Relaxed structures from a DFT study of these cases:
- rutile TiO2 with 1 Be for Ti and 2 Sb for Ti in 16 formula units; lowest arrangement found, stress-free
- anatase TiO2 with 1 Be for Ti and 2 Sb for Ti in 16 formula units; lowest arrangement found, stress-free
- α-PbO2-type TiO2 with 1 Be for Ti and 2 Sb for Ti in 16 formula units; lowest arrangement found, stress-free

They can include metastable forms, forms that only their symmetry keeps from distorting, and reference structures, such as a clean host or a free molecule. Many lattices were held, and may come from another functional. Learned potentials proposed many of the starting structures, and made any amorphous part.

A crystal, started in the rutile structure (BeTi13Sb2O32), loosely relaxed in PBEsol with the lattice free:
{"group": "Cm", "cell": {"a": 13.059, "b": 11.804, "c": 9.233, "beta": 134.85}, "sites": [["Be", "2a", 0.2307, 0.5, 0.6079], ["O", "2a", 0.2722, 0, 0.981], ["O", "2a", 0.2727, 0, 0.4887], ["O", "2a", 0.2779, 0.5, 0.993], ["O", "2a", 0.2844, 0.5, 0.5], ["O", "2a", 0.4617, 0, 0.4857], ["O", "2a", 0.4669, 0, 0.9805], ["O", "2a", 0.4686, 0.5, 0.9823], ["O", "2a", 0.4709, 0.5, 0.4864], ["O", "4b", 0.0185, 0.3728, 0.2789], ["O", "4b", 0.0253, 0.3755, 0.7931], ["O", "4b", 0.0264, 0.1245, 0.2935], ["O", "4b", 0.0274, 0.1253, 0.7939], ["O", "4b", 0.2196, 0.1277, 0.6814], ["O", "4b", 0.2204, 0.1256, 0.1825], ["O", "4b", 0.2211, 0.3759, 0.1846], ["O", "4b", 0.2276, 0.3832, 0.6882], ["O", "4b", 0.2731, 0.2525, 0.9826], ["O", "4b", 0.2772, 0.2527, 0.4887], ["O", "4b", 0.4696, 0.251, 0.9847], ["O", "4b", 0.472, 0.2488, 0.4906], ["Sb", "4b", 0.1245, 0.2581, 0.4885], ["Ti", "2a", 0.1141, 0.5, 0.9791], ["Ti", "2a", 0.1173, 0, 0.9831], ["Ti", "2a", 0.1323, 0, 0.5051], ["Ti", "4b", 0.1124, 0.2479, 0.9782], ["Ti", "4b", 0.3669, 0.3771, 0.4731], ["Ti", "4b", 0.3718, 0.119, 0.4801], ["Ti", "4b", 0.3719, 0.374, 0.995], ["Ti", "4b", 0.3784, 0.1241, 0.0042]]}

A crystal, started in the rutile structure (1 Be, 32 O, 2 Sb and 13 Ti atoms), loosely relaxed in PBEsol with the lattice free:
48
Lattice="4.6248 4.6272 5.919 4.6393 4.6141 -5.9201 -4.6143 4.6035 -5.9088" pbc="T T T"
O 0.935 8.323 -10.342
O 1.462 10.632 -8.9
Ti 2.356 6.91 -7.475
O 0.954 8.351 -7.411
O -3.149 5.97 -5.929
O 1.433 6.043 -5.935
O -1.318 7.771 -5.948
O 3.254 7.833 -5.878
Ti 0.103 9.193 -5.866
O 1.461 10.594 -5.932
O 3.311 12.419 -5.925
Ti 4.677 9.18 -5.781
O 3.764 5.519 -4.451
O 0.94 3.714 -4.433
O -0.853 5.51 -4.44
Ti 2.414 6.919 -4.437
O 0.932 8.331 -4.428
Sb 2.355 11.543 -4.436
O 3.719 10.085 -4.326
O -1.355 3.237 -2.962
O 1.451 6.013 -2.956
O -1.376 7.815 -2.978
O 3.182 7.85 -2.951
O 6.169 10.709 -2.95
O 3.239 3.241 -2.94
Ti 4.634 4.618 -2.929
Be 3.705 9.322 -2.924
O 1.442 10.614 -2.935
Ti -0.04 4.682 -2.806
Ti 6.893 7.009 -1.581
O 3.69 10.124 -1.564
O 0.922 3.714 -1.468
O -0.877 5.529 -1.456
O 3.748 5.516 -1.491
Ti 2.322 6.846 -1.483
O 0.906 8.323 -1.487
Ti 2.306 2.356 -1.367
O 5.629 8.274 -1.43
Sb 4.64 9.248 -0.066
O 1.422 6.045 0.01
O 3.235 7.829 -0.026
Ti 0.077 9.182 0.024
O 1.021 3.646 1.301
Ti 2.306 2.333 1.492
O 3.757 5.51 1.456
Ti 2.312 6.877 1.527
Ti 4.626 4.642 2.99
O 3.761 5.529 4.443

A crystal, started in the rutile structure (BeTi13Sb2O32), loosely relaxed in PBEsol with the lattice free:
{"group": "Cm", "cell": {"a": 13.085, "b": 11.8, "c": 9.213, "beta": 134.75}, "sites": [["Be", "2a", 0.286, 0, 0.6905], ["O", "2a", 0.2711, 0.5, 0.9891], ["O", "2a", 0.275, 0.5, 0.5018], ["O", "2a", 0.2803, 0, 0.0084], ["O", "2a", 0.2953, 0, 0.5253], ["O", "2a", 0.4484, 0, 0.9521], ["O", "2a", 0.4593, 0.5, 0.4912], ["O", "2a", 0.4649, 0.5, 0.9858], ["O", "2a", 0.4698, 0, 0.4902], ["O", "4b", 0.0175, 0.1283, 0.2841], ["O", "4b", 0.0264, 0.1245, 0.8021], ["O", "4b", 0.0289, 0.3753, 0.3012], ["O", "4b", 0.0301, 0.3729, 0.8022], ["O", "4b", 0.2161, 0.3764, 0.1898], ["O", "4b", 0.2178, 0.3719, 0.6891], ["O", "4b", 0.2194, 0.1235, 0.194], ["O", "4b", 0.2286, 0.1187, 0.7021], ["O", "4b", 0.2738, 0.2481, 0.9949], ["O", "4b", 0.2783, 0.2468, 0.4993], ["O", "4b", 0.4682, 0.2495, 0.9916], ["O", "4b", 0.4701, 0.2517, 0.4949], ["Sb", "4b", 0.1253, 0.24, 0.4981], ["Ti", "2a", 0.1165, 0, 0.9908], ["Ti", "2a", 0.1225, 0.5, 0.9926], ["Ti", "2a", 0.1322, 0.5, 0.5135], ["Ti", "4b", 0.1112, 0.2525, 0.9879], ["Ti", "4b", 0.3684, 0.1227, 0.4839], ["Ti", "4b", 0.3692, 0.1283, 0.005], ["Ti", "4b", 0.3734, 0.3812, 0.4925], ["Ti", "4b", 0.3795, 0.3762, 0.0119]]}

A crystal, started in the rutile structure (1 Be, 32 O, 2 Sb and 13 Ti atoms), loosely relaxed in PBEsol with the lattice free:
48
Lattice="4.6579 4.6122 5.9378 4.6575 4.6143 -5.9391 -4.6314 4.5879 -5.9394" pbc="T T T"
O 0.872 8.309 -10.381
Ti 0.008 9.171 -8.869
Ti 2.377 6.975 -7.511
Ti -2.368 6.785 -7.366
O 0.865 8.304 -7.428
Ti 2.343 11.467 -7.446
O 3.673 10.235 -7.208
O 3.22 7.85 -5.978
O 1.431 5.995 -5.948
Ti 0.057 4.602 -5.713
O -0.986 5.611 -4.664
O 3.794 5.572 -4.469
Sb 2.323 6.93 -4.46
O 5.514 8.315 -4.5
O 3.759 10.189 -4.45
Ti 2.281 11.398 -4.501
O 0.976 3.742 -4.378
Ti -2.312 6.846 -4.431
O 0.876 8.296 -4.443
O -1.517 3.188 -2.968
O 3.036 3.435 -2.966
Be 1.519 4.32 -2.962
O 6.069 6.018 -2.963
Sb 4.675 9.232 -2.97
O 1.446 10.582 -2.965
O 6.099 10.625 -2.977
O 1.564 5.932 -2.933
O 3.198 7.871 -2.941
O 0.972 3.738 -1.55
O 3.772 5.559 -1.47
O 0.878 8.284 -1.487
O 3.767 10.195 -1.491
O 5.528 8.326 -1.441
Ti 2.266 6.916 -1.346
Ti 0.039 4.593 -0.225
O 1.365 1.432 -0.028
O 3.172 3.285 -0.007
Ti 4.496 4.595 -0.016
O 1.438 6.01 0.005
O 6.008 6.06 0.031
O 3.225 7.824 0.007
O 7.842 7.891 0.019
Ti 9.206 9.146 0.006
O 3.748 5.533 1.509
Ti 2.391 7.001 1.527
O 3.182 3.24 2.971
Ti 4.582 4.617 2.996
O 3.748 5.531 4.444

A crystal, started in the rutile structure (BeTi13Sb2O32), loosely relaxed in PBEsol with the lattice free:
{"group": "Cm", "cell": {"a": 13.075, "b": 11.872, "c": 9.194, "beta": 134.62}, "sites": [["Be", "2a", 0.3463, 0, 0.8153], ["O", "2a", 0.1601, 0.5, 0.5099], ["O", "2a", 0.1629, 0, 0.0168], ["O", "2a", 0.1716, 0.5, 0.017], ["O", "2a", 0.1793, 0, 0.5509], ["O", "2a", 0.3307, 0, 0.9735], ["O", "2a", 0.3497, 0, 0.4974], ["O", "2a", 0.3507, 0.5, 0.5034], ["O", "2a", 0.3515, 0.5, 0.0025], ["O", "4b", 0.0971, 0.1285, 0.7025], ["O", "4b", 0.1013, 0.3776, 0.7004], ["O", "4b", 0.1017, 0.1246, 0.2086], ["O", "4b", 0.1111, 0.3566, 0.2217], ["O", "4b", 0.1585, 0.2511, 0.0072], ["O", "4b", 0.1632, 0.2483, 0.519], ["O", "4b", 0.3496, 0.2467, 0.0013], ["O", "4b", 0.3571, 0.2478, 0.511], ["O", "4b", 0.4011, 0.1187, 0.8036], ["O", "4b", 0.4104, 0.3703, 0.8129], ["O", "4b", 0.4121, 0.373, 0.312], ["O", "4b", 0.4124, 0.1249, 0.3126], ["Sb", "2a", 0.0039, 0, 0.0029], ["Sb", "2a", 0.0057, 0, 0.5082], ["Ti", "2a", 0.0022, 0.5, 0.5022], ["Ti", "4b", 0.0165, 0.2582, 0.5153], ["Ti", "4b", 0.2477, 0.3753, 0.4961], ["Ti", "4b", 0.252, 0.3776, 0.012], ["Ti", "4b", 0.2579, 0.1287, 0.0072], ["Ti", "4b", 0.2586, 0.1313, 0.4951], ["Ti", "4b", 0.4987, 0.2311, 0.9954]]}

A crystal, started in the rutile structure (1 Be, 32 O, 2 Sb and 13 Ti atoms), relaxed in PBEsol with the lattice free:
48
Lattice="4.6476 4.6106 5.9006 4.66 4.6061 -5.9067 -4.6478 4.606 -5.8971" pbc="T T T"
O 0.955 8.302 -10.259
Be 1.525 8.946 -8.889
O 1.585 10.551 -8.881
O 0.955 8.339 -7.474
Ti 2.209 6.86 -7.331
Ti 0.031 9.206 -6.135
O 1.371 6.031 -5.939
O 3.18 7.852 -5.93
Ti 4.513 9.205 -5.945
Sb 4.644 4.625 -5.776
O -0.882 5.557 -4.455
O 3.631 5.625 -4.491
O 0.865 8.317 -4.499
O 0.836 3.697 -4.425
Ti 2.337 6.871 -4.406
O 5.519 8.3 -4.424
O 3.724 10.125 -4.425
O 3.1 3.167 -2.978
O -1.647 3.427 -2.967
Ti -0.034 4.644 -2.962
Ti 4.572 9.219 -2.957
O 6.095 10.571 -2.955
O 1.369 6.044 -2.943
O 3.161 7.857 -2.94
Ti 2.353 2.411 -1.523
O 0.849 3.713 -1.492
O -0.905 5.547 -1.464
Ti 2.356 6.836 -1.487
Ti 6.839 6.924 -1.477
O 5.502 8.282 -1.5
O 3.739 10.146 -1.497
O 0.855 8.318 -1.433
O 3.647 5.593 -1.315
O 1.411 1.416 0.02
O 3.207 3.222 -0.017
O 1.349 6.042 0.019
O 6.067 6.01 -0.047
O 7.847 7.84 0.002
O 3.158 7.87 -0.002
Ti 4.499 9.195 0.022
Ti 2.253 2.407 1.447
O 3.738 5.59 1.441
Ti 2.256 6.807 1.43
Ti 6.958 6.972 1.51
O 3.178 3.264 2.944
Sb 4.634 4.61 2.896
O 6.047 5.996 2.948
O 3.739 5.578 4.428

A crystal, started in the rutile structure (1 Be, 32 O, 2 Sb and 13 Ti atoms), relaxed in r2SCAN+rVV10 with the lattice free:
48
Lattice="4.6329 4.5955 5.9149 4.6438 4.592 -5.9206 -4.6358 4.5946 -5.9121" pbc="T T T"
O 0.94 8.281 -10.29
Be 1.47 8.925 -8.912
O 1.56 10.519 -8.9
O 0.938 8.309 -7.494
Ti 2.207 6.845 -7.35
Ti 0.024 9.182 -6.146
O 1.365 6.008 -5.955
Ti 4.508 9.187 -5.957
Ti -0.138 4.582 -5.896
O 3.163 7.831 -5.946
Sb 4.627 4.611 -5.795
O -0.889 5.547 -4.466
O 3.626 5.606 -4.508
O 0.857 8.292 -4.499
O 0.828 3.685 -4.436
Ti 2.333 6.854 -4.418
O 5.496 8.271 -4.436
O 3.708 10.101 -4.436
O 3.092 3.167 -2.983
O -1.646 3.412 -2.974
Ti -0.028 4.627 -2.968
O 1.363 6.02 -2.951
Ti 4.571 9.191 -2.964
O 6.071 10.535 -2.963
O 3.149 7.835 -2.948
Ti 2.352 2.4 -1.529
O 0.838 3.698 -1.496
O -0.908 5.539 -1.467
Ti 2.353 6.818 -1.493
Ti 6.824 6.892 -1.481
O 5.482 8.257 -1.501
O 3.72 10.119 -1.5
O 0.845 8.296 -1.437
O 3.644 5.576 -1.333
O 1.402 1.405 0.019
O 3.193 3.219 -0.018
O 1.346 6.016 0.019
O 6.046 5.99 -0.045
O 3.145 7.847 0
O 7.824 7.824 0.004
Ti 2.256 6.795 1.433
Ti 2.253 2.384 1.451
O 3.728 5.571 1.457
Ti 6.946 6.95 1.516
Sb 4.622 4.593 2.907
O 3.17 3.258 2.95
O 6.025 5.972 2.955
O 3.731 5.553 4.436

A crystal, started in the rutile structure (1 Be, 32 O, 2 Sb and 13 Ti atoms), relaxed in LDA with the lattice free:
48
Lattice="4.6049 4.5626 5.8584 4.6153 4.5583 -5.8631 -4.6078 4.5609 -5.8551" pbc="T T T"
O 0.935 8.208 -10.181
Be 1.49 8.847 -8.823
O 1.556 10.436 -8.819
O 0.934 8.245 -7.424
Ti 2.193 6.794 -7.277
Ti 0.021 9.114 -6.09
O 1.353 5.959 -5.892
O 3.143 7.772 -5.888
Ti 4.487 9.115 -5.898
Sb 4.597 4.579 -5.73
O 0.854 8.226 -4.467
O 0.822 3.657 -4.394
O -0.886 5.51 -4.421
O 3.598 5.572 -4.45
Ti 2.31 6.812 -4.374
O 5.458 8.211 -4.394
O 3.685 10.031 -4.392
O 3.077 3.153 -2.96
O -1.638 3.391 -2.946
Ti -0.028 4.594 -2.94
O 1.345 5.982 -2.922
O 3.122 7.787 -2.917
Ti 4.549 9.123 -2.938
O 6.04 10.449 -2.933
O 1.388 10.495 -2.924
Ti 2.348 2.383 -1.515
O 0.838 3.674 -1.48
O -0.911 5.497 -1.455
Ti 2.329 6.779 -1.479
Ti 6.785 6.834 -1.466
O 5.441 8.193 -1.484
O 3.702 10.055 -1.485
O 0.842 8.228 -1.42
O 3.614 5.542 -1.313
O 1.4 1.4 0.014
O 3.179 3.199 -0.01
O 6.008 5.943 -0.036
O 1.329 5.973 0.016
O 3.12 7.794 0.001
O 7.768 7.765 -0.004
Ti 4.473 9.107 0.016
Ti 2.247 2.361 1.437
O 3.708 5.535 1.427
Ti 2.241 6.744 1.417
Ti 6.904 6.893 1.498
O 3.14 3.235 2.927
Sb 4.592 4.562 2.877
O 3.706 5.525 4.397

A crystal, started in the columbite structure (1 Be, 32 O, 2 Sb and 13 Ti atoms), loosely relaxed in PBEsol with the lattice free:
48
Lattice="4.5414 5.518 -0.0411 4.5713 -5.5428 -0.0004 0.0449 0.0364 -9.8265" pbc="T T T"
O 8.194 -0.665 -9.471
O 3.414 -3.424 -9.406
O 3.584 -0.667 -9.447
O 3.431 2.104 -9.44
Ti 4.626 -4.578 -8.581
Ti 6.929 -1.774 -8.496
Ti 4.618 0.846 -8.476
Ti 2.44 -1.834 -8.435
O 5.769 -0.561 -7.993
O 5.849 -3.384 -7.803
O 5.87 2.143 -7.819
O 1.141 -0.646 -7.743
O 8.158 0.625 -7.036
O 3.508 0.767 -7.043
O 3.395 -2.137 -6.899
O 3.367 3.451 -6.943
Ti 6.883 1.754 -6.252
Ti 2.275 1.772 -6.184
Ti 4.674 4.569 -6.175
Be 4.223 -1.966 -5.474
O 5.809 -2.181 -5.286
O 1.082 0.631 -5.31
O 5.77 0.689 -5.342
O 5.813 3.393 -5.314
O 3.513 -3.31 -4.621
O 8.122 -0.648 -4.55
O 3.355 2.101 -4.555
O 3.552 -0.779 -4.542
Ti 6.868 -1.839 -3.843
Sb 4.603 0.772 -3.81
Ti 4.53 -4.626 -3.657
Ti 2.219 -1.831 -3.612
O 5.836 -3.455 -2.889
O 5.645 -0.703 -2.885
O 5.837 2.082 -2.914
O 1.065 -0.644 -2.839
O 3.358 -2.127 -2.058
O 3.527 0.553 -2.122
O 8.092 0.652 -2.122
O 3.367 3.384 -2.112
Ti 4.554 -1.026 -1.169
Ti 6.819 1.75 -1.199
Sb 2.335 1.877 -1.239
Ti 4.631 4.514 -1.178
O 5.602 0.625 -0.507
O 5.835 -2.163 -0.413
O 1.08 0.6 -0.401
O 5.844 3.378 -0.44

A crystal, started in the columbite structure (1 Be, 32 O, 2 Sb and 13 Ti atoms), loosely relaxed in PBEsol with the lattice free:
48
Lattice="4.5487 5.5281 0.0298 4.5627 -5.5398 0.0104 -0.0434 -0.0174 -9.8195" pbc="T T T"
O 3.333 -3.404 -9.363
O 3.468 -0.605 -9.366
O 8.038 -0.606 -9.398
O 3.423 2.204 -9.276
Ti 4.668 -4.644 -8.706
Sb 6.793 -1.926 -8.601
Ti 4.482 0.982 -8.559
Ti 2.304 -1.755 -8.445
O 1.016 -0.626 -7.753
O 5.778 -3.434 -7.719
O 5.599 -0.636 -7.689
O 5.797 2.129 -7.709
O 3.316 -2.089 -6.911
O 3.494 0.677 -6.918
O 8.064 0.65 -6.913
O 3.273 3.451 -6.889
Ti 6.798 1.758 -6.159
Ti 4.642 -0.953 -6.058
Ti 4.443 4.645 -6.052
Ti 2.299 1.775 -6.032
O 1.015 0.664 -5.29
O 5.579 0.654 -5.272
O 5.747 3.454 -5.254
O 5.786 -2.117 -5.249
O 3.282 -3.374 -4.501
O 3.497 -0.639 -4.495
O 3.318 2.104 -4.481
O 8.072 -0.655 -4.437
Ti 2.231 -1.764 -3.786
Ti 4.442 -4.547 -3.727
Ti 4.505 0.925 -3.572
Ti 6.771 -1.96 -3.481
O 5.804 -3.519 -2.857
O 5.582 -0.648 -2.825
O 5.762 2.156 -2.819
O 1.158 -0.516 -2.741
O 3.33 -2.107 -2.072
O 3.463 0.622 -2.083
O 3.403 3.518 -2.102
O 8.049 0.635 -2.036
Be 1.882 0.846 -1.892
Ti 4.548 -0.907 -1.183
Sb 6.854 1.925 -1.163
Ti 4.528 4.546 -1.189
O 1.055 0.662 -0.452
O 5.71 -2.004 -0.356
O 5.597 0.658 -0.357
O 5.825 3.445 -0.319

A crystal, started in the columbite structure (1 Be, 32 O, 2 Sb and 13 Ti atoms), loosely relaxed in PBEsol with the lattice free:
48
Lattice="4.5629 5.539 -0.0063 4.5517 -5.5297 -0.025 0.0339 -0.0168 -9.8082" pbc="T T T"
O 3.356 -3.419 -9.411
O 3.534 -0.668 -9.418
O 8.113 -0.616 -9.435
O 3.344 2.11 -9.367
Ti 4.582 -4.556 -8.626
Ti 6.92 -1.772 -8.625
Ti 2.349 -1.819 -8.494
Ti 4.616 0.851 -8.462
O 5.599 -0.747 -7.784
O 5.826 2.115 -7.776
O 5.691 -3.278 -7.665
O 1.078 -0.627 -7.741
O 3.38 -2.151 -7.008
O 8.103 0.645 -6.999
O 3.451 0.742 -7.039
O 3.362 3.423 -6.972
Be 4.958 -1.914 -6.801
Ti 6.881 1.81 -6.181
Ti 4.594 4.552 -6.191
Ti 2.339 1.778 -6.13
O 5.803 -2.105 -5.374
O 1.049 0.66 -5.307
O 5.707 0.78 -5.289
O 5.826 3.463 -5.325
O 8.066 -0.614 -4.55
O 3.366 -3.326 -4.521
O 3.343 2.195 -4.525
O 3.379 -0.53 -4.381
Ti 6.721 -1.853 -3.831
Sb 4.542 -4.645 -3.663
Ti 2.337 -1.8 -3.731
Sb 4.579 0.878 -3.713
O 5.801 -3.359 -2.864
O 5.599 -0.638 -2.85
O 1.022 -0.634 -2.798
O 5.785 2.165 -2.816
O 3.32 -2.088 -2.048
O 3.539 0.698 -1.993
O 8.049 0.68 -2.014
O 3.305 3.435 -2.041
Ti 4.513 -0.998 -1.17
Ti 6.752 1.834 -1.177
Ti 4.531 4.49 -1.203
Ti 2.318 1.844 -1.134
O 5.804 -2.095 -0.404
O 1.056 0.697 -0.353
O 5.601 0.663 -0.379
O 5.802 3.429 -0.386

A crystal, started in the columbite structure (1 Be, 32 O, 2 Sb and 13 Ti atoms), loosely relaxed in PBEsol with the lattice free:
48
Lattice="4.5493 5.5272 -0.0319 4.5674 -5.5422 -0.0002 0.0347 0.0283 -9.7909" pbc="T T T"
O 8.124 -0.628 -9.455
O 3.393 -3.351 -9.44
O 3.595 -0.604 -9.428
O 3.377 2.162 -9.414
Ti 4.625 0.988 -8.629
Sb 4.599 -4.636 -8.543
Ti 2.324 -1.743 -8.519
Ti 6.947 -1.801 -8.438
O 1.217 -0.516 -7.886
O 5.851 -3.322 -7.758
O 5.666 -0.601 -7.76
O 5.802 2.197 -7.806
O 3.593 0.687 -6.992
O 8.014 0.794 -7.007
O 3.358 -2.043 -6.945
O 3.351 3.445 -6.908
Ti 4.607 -0.901 -6.153
Ti 2.344 1.797 -6.182
Ti 6.796 1.846 -6.185
Be 4.213 3.63 -5.485
O 5.794 -2.076 -5.294
O 5.621 0.677 -5.305
O 1.193 0.76 -5.294
O 5.794 3.41 -5.28
O 3.482 2.281 -4.632
O 3.347 -3.375 -4.523
O 8.1 -0.734 -4.541
O 3.539 -0.593 -4.524
Sb 4.583 -4.706 -3.764
Ti 2.34 -1.816 -3.776
Ti 6.72 -1.784 -3.678
Ti 4.571 0.987 -3.669
O 5.828 -3.387 -2.892
O 5.599 -0.605 -2.862
O 5.801 2.126 -2.872
O 1.079 -0.636 -2.841
O 3.346 -2.096 -2.079
O 8.072 0.644 -2.116
O 3.515 0.713 -2.094
O 3.317 3.429 -2.083
Ti 6.858 1.835 -1.278
Ti 4.58 4.48 -1.274
Ti 4.579 -1.004 -1.184
Ti 2.313 1.847 -1.22
O 1.04 0.692 -0.47
O 5.821 3.42 -0.462
O 5.839 -2.094 -0.412
O 5.624 0.68 -0.444

A crystal, started in the columbite structure (1 Be, 32 O, 2 Sb and 13 Ti atoms), loosely relaxed in PBEsol with the lattice free:
48
Lattice="4.5477 5.5235 -0.0382 4.5637 -5.5367 -0.0022 0.0437 0.0321 -9.8367" pbc="T T T"
O 3.412 -3.337 -9.484
O 8.012 -0.687 -9.459
O 3.562 -0.628 -9.467
O 3.388 2.176 -9.476
Be 4.996 -3.547 -9.287
Ti 6.921 -1.773 -8.561
Sb 4.596 0.877 -8.63
Ti 2.359 -1.809 -8.542
O 5.822 -3.383 -7.849
O 5.852 2.127 -7.795
O 1.161 -0.746 -7.697
O 5.618 -0.63 -7.741
O 3.516 0.659 -6.97
O 3.338 3.393 -6.977
O 3.377 -2.14 -6.933
O 8.002 0.562 -6.778
Ti 2.181 1.868 -6.302
Ti 4.594 4.686 -6.307
Ti 6.891 1.777 -6.18
Ti 4.542 -0.963 -6.035
O 5.82 -2.113 -5.333
O 1.071 0.691 -5.306
O 5.59 0.657 -5.308
O 5.789 3.464 -5.302
O 3.337 -3.395 -4.471
O 8.131 -0.665 -4.456
O 3.529 -0.647 -4.501
O 3.32 2.119 -4.514
Ti 4.601 -4.527 -3.751
Ti 6.948 -1.817 -3.761
Ti 2.203 -1.844 -3.73
Ti 4.573 1.016 -3.749
O 5.823 -3.434 -2.853
O 5.642 -0.688 -2.867
O 5.797 2.131 -2.875
O 1.08 -0.624 -2.803
O 3.338 -2.113 -2.059
O 3.556 0.62 -2.066
O 8.078 0.671 -2.086
O 3.324 3.419 -2.045
Ti 4.62 -1.02 -1.367
Ti 2.387 1.801 -1.322
Ti 6.889 1.876 -1.193
Sb 4.569 4.739 -1.162
O 5.634 0.619 -0.444
O 1.063 0.763 -0.378
O 5.798 3.405 -0.388
O 5.682 -2.249 -0.299

A crystal, started in the columbite structure (1 Be, 32 O, 2 Sb and 13 Ti atoms), loosely relaxed in PBEsol with the lattice free:
48
Lattice="4.5484 5.5257 -0.0356 4.559 -5.5345 -0.003 0.0417 0.0292 -9.8337" pbc="T T T"
O 3.479 -3.227 -9.589
O 3.541 -0.712 -9.499
O 8.097 -0.596 -9.496
O 3.35 2.153 -9.507
Ti 6.853 -1.791 -8.764
Ti 4.627 -4.451 -8.681
Sb 4.58 0.828 -8.716
Ti 2.252 -1.817 -8.597
O 5.841 2.144 -7.852
O 5.829 -3.4 -7.825
O 5.634 -0.65 -7.821
O 1.078 -0.594 -7.831
O 8.099 0.692 -7.061
O 3.35 3.405 -7.052
O 3.346 -2.078 -7.026
O 3.516 0.658 -7.046
Sb 4.571 4.688 -6.193
Ti 4.561 -0.986 -6.115
Ti 6.786 1.849 -6.124
Ti 2.378 1.888 -6.126
O 5.593 0.682 -5.453
O 5.821 -2.107 -5.386
O 5.835 3.425 -5.366
O 1.072 0.682 -5.317
O 3.53 -0.648 -4.561
O 8.081 -0.619 -4.552
O 3.355 2.117 -4.603
O 3.339 -3.394 -4.525
Ti 6.805 -1.774 -3.674
Ti 4.547 -4.518 -3.647
Ti 4.563 0.875 -3.622
Ti 2.358 -1.767 -3.549
O 5.705 -0.53 -3.106
O 5.776 -3.343 -2.911
O 1.059 -0.608 -2.853
O 5.798 2.177 -2.938
O 3.441 0.796 -2.184
O 8.082 0.664 -2.13
O 3.296 3.47 -2.077
O 3.324 -2.104 -2.025
Ti 6.778 1.805 -1.366
Ti 2.263 1.831 -1.302
Ti 4.552 4.582 -1.264
Be 4.175 -1.907 -0.627
O 5.751 -2.143 -0.403
O 1.035 0.665 -0.416
O 5.696 0.738 -0.432
O 5.753 3.424 -0.438

A crystal, started in the columbite structure (1 Be, 32 O, 2 Sb and 13 Ti atoms), relaxed in PBEsol with the lattice free:
48
Lattice="4.5748 5.5459 0.0012 4.5397 -5.5168 -0.036 0.0377 -0.0333 -9.8236" pbc="T T T"
O 8.011 -0.841 -9.549
O 3.563 -0.709 -9.482
O 3.333 -3.468 -9.384
O 3.312 2.008 -9.42
Ti 6.827 -1.897 -8.696
Ti 2.268 -1.82 -8.741
Ti 4.614 0.921 -8.697
Be 4.182 -3.671 -7.975
O 1.159 -0.802 -7.78
O 5.619 -0.705 -7.812
O 5.783 2.042 -7.772
O 5.756 -3.428 -7.747
O 3.434 -2.333 -7.113
O 3.512 0.549 -7.012
O 8.071 0.702 -7.031
O 3.344 3.335 -7.014
Sb 4.535 -0.961 -6.156
Ti 2.248 1.812 -6.208
Sb 4.568 4.67 -6.236
Ti 6.743 1.78 -6.128
O 5.816 3.353 -5.362
O 5.795 -2.208 -5.331
O 1.052 0.594 -5.326
O 5.587 0.57 -5.311
O 3.297 -3.493 -4.566
O 8.049 -0.682 -4.591
O 3.473 -0.736 -4.518
O 3.329 2.063 -4.527
Ti 4.528 -4.574 -3.674
Ti 2.201 -1.89 -3.633
Ti 6.892 -1.865 -3.647
Ti 4.535 0.982 -3.596
O 1.005 -0.731 -2.955
O 5.784 -3.455 -2.92
O 5.588 -0.699 -2.891
O 5.824 2.065 -2.871
O 3.316 -2.171 -2.066
O 3.531 0.604 -2.077
O 8.068 0.636 -2.108
O 3.349 3.393 -2.1
Ti 4.554 -1 -1.296
Ti 2.207 1.727 -1.197
Ti 6.942 1.79 -1.108
Ti 4.543 4.626 -1.132
O 1.124 0.49 -0.606
O 5.743 -2.199 -0.467
O 5.792 3.334 -0.453
O 5.619 0.603 -0.413

A crystal, started in the columbite structure (1 Be, 32 O, 2 Sb and 13 Ti atoms), loosely relaxed in r2SCAN+rVV10 with the lattice free:
48
Lattice="4.567 5.5382 -0.0014 4.5359 -5.5124 -0.0351 0.0394 -0.0302 -9.8224" pbc="T T T"
O 8 -0.825 -9.542
O 3.559 -0.704 -9.48
O 3.34 -3.46 -9.384
O 3.315 2.015 -9.422
Ti 6.824 -1.889 -8.695
Ti 2.265 -1.814 -8.729
Ti 4.606 0.92 -8.695
Be 4.191 -3.691 -7.993
O 5.75 -3.429 -7.752
O 1.155 -0.793 -7.772
O 5.614 -0.702 -7.8
O 5.776 2.045 -7.773
O 3.434 -2.321 -7.103
O 3.509 0.544 -7.007
O 8.066 0.694 -7.033
O 3.343 3.336 -7.012
Sb 4.532 -0.959 -6.157
Ti 2.244 1.806 -6.211
Sb 4.561 4.663 -6.238
Ti 6.74 1.777 -6.133
O 5.798 3.351 -5.365
O 5.781 -2.203 -5.335
O 1.052 0.587 -5.33
O 5.582 0.565 -5.318
O 3.295 -3.484 -4.566
O 8.041 -0.68 -4.602
O 3.471 -0.734 -4.528
O 3.327 2.063 -4.532
Ti 4.523 -4.572 -3.676
Ti 6.886 -1.865 -3.651
Ti 2.199 -1.882 -3.636
Ti 4.531 0.979 -3.6
O 5.773 -3.45 -2.918
O 1.009 -0.723 -2.946
O 5.586 -0.696 -2.892
O 5.811 2.067 -2.872
O 3.313 -2.173 -2.069
O 3.521 0.598 -2.082
O 8.055 0.628 -2.111
O 3.346 3.384 -2.103
Ti 4.549 -1.001 -1.296
Ti 2.2 1.718 -1.195
Ti 6.935 1.783 -1.11
Ti 4.534 4.618 -1.13
O 1.12 0.49 -0.585
O 5.734 -2.199 -0.464
O 5.613 0.598 -0.413
O 5.78 3.328 -0.446
